Crystal & Space group & Theory & Volume [Å³/atom] \\
\hline
Ga2Hg2Sr & No. 139 & r²SCAN+rVV10 & 23.6 \\